First-principles data

BaPbHfZrO$_6$ [Pmmm, No. 47] by rSCAN (remark: doubtful) => direction-averaged hole mass m$_h$ (harmonic mean) 1.634 m0
PdNi3Sn4 [Pm] by PBEsol => volume per atom 17.0 Å³/atom
chalcopyrite CdSnSb$_2$ by optB88-vdW => volume per atom 36.9 Å³/atom
wurtzite ZnS [P63mc], started as wurtzite by PBEsol => formation enthalpy -0.91 eV atom⁻¹ [experiment: ZnS (phase not stated): formation enthalpy -206 kJ/mol (298 K)]